{"compound": "monoclinic SnGe4Te5", "space_group": "Cm, no. 8", "system": "neutral Ge antisite on the Te site (site 4 of 5), 30-atom host supercell, chemical potentials taken from the elemental phases", "method": "PET-OMat-S (machine-learned potential)", "defect formation enthalpy ΔH_f [eV]": 1.3}
{"compound": "trigonal BiGaZnNi", "space_group": "P3m1, no. 156", "system": "(11-20)-oriented surface, 6.1 Å thick film", "method": "RPBE", "remark": "doubtful: it includes the strain energy of another functional's geometry", "surface energy per unit area [J/m2]": 0.5}